Computed values

According to r²SCAN-D4//ωB97X-D3(BJ), gaseous Co(CO)2(NO)(OH2) (name: aquadicarbonyl(nitrosyl)cobalt) (remark: not checked against measurements) has a VIE of 7.75 eV, an adiabatic IP of 7.42 eV, an adiabatic electron affinity for forming the anion as weakly bound fragments of 1.82 eV and a vertical detachment energy of the anion (weakly bound fragments) of 2.64 eV.
At the PBE0-D3(BJ)//ωB97X-D3(BJ) level, gaseous WF3Cl3 (name: trichlorotrifluorotungsten) (remark: not checked against measurements) shows a VIE of 11.51 eV, an adiabatic IP of 10.68 eV, an EA_vert of 3.58 eV, an EA_adiab of 3.83 eV and a vertical detachment energy of the anion of 4.12 eV.
According to B2GP-PLYP-D3(BJ)//ωB97X-D3(BJ), gaseous SiCl(NCO) (name: chloro(isocyanato)silicon) (remark: not checked against measurements) has a VIE of 9.75 eV, an adiabatic IP of 9.25 eV, an EA_vert of 0.91 eV, an EA_adiab of 1.20 eV and a vertical detachment energy of the anion of 1.44 eV.
According to r²SCAN-D4//ωB97X-D3(BJ), gaseous Sn(NCO)4 (name: tetrakis(isocyanato)tin) (remark: not checked against measurements) has a VIE of 10.39 eV, an adiabatic IP of 10.50 eV, an EA_vert of 0.91 eV, an EA_adiab of 2.72 eV and a vertical detachment energy of the anion of 4.07 eV.
At the CCSD(T)//ωB97X-D3(BJ) level, gaseous SnCl3 (name: tin trichloride) (remark: not checked against measurements) shows a VIE of 9.58 eV, an adiabatic IP of 8.64 eV, an EA_vert of 3.38 eV, an EA_adiab of 4.13 eV and a vertical detachment energy of the anion of 4.64 eV.
According to B2GP-PLYP-D3(BJ)//ωB97X-D3(BJ), gaseous Ru(allyl)(cod) (name: (allyl)(1,5-cyclooctadiene)ruthenium) (remark: not checked against measurements) has a VIE of 6.96 eV, an adiabatic IP of 6.12 eV, an EA_vert of 1.28 eV, an EA_adiab of 1.52 eV and a vertical detachment energy of the anion of 2.12 eV.
At the ωB97M-V//ωB97X-D3(BJ) level, gaseous TaCl4(NEt2) (name: tetrachloro(diethylamido)tantalum) (remark: not checked against measurements) shows a VIE of 9.60 eV, an EA_vert of 1.81 eV, an EA_adiab of 2.12 eV and a vertical detachment energy of the anion of 2.52 eV.
According to PBE0-D3(BJ)//ωB97X-D3(BJ), gaseous WO2F2 (name: difluorodioxotungsten) (remark: not checked against measurements) has a VIE of 12.07 eV, an adiabatic IP of 11.76 eV, an EA_vert of 0.56 eV, an EA_adiab of 1.66 eV and a vertical detachment energy of the anion of 2.77 eV.